Bi<sub>2</sub>Te<sub>2</sub>S (space group R3m) was studied in r²SCAN+rVV10, where its energy of formation equals -0.29 eV per atom.